First-principles data

* Al1 Cu1 Sc1 (No. 38): r²SCAN bulk elastic modulus 106 GPa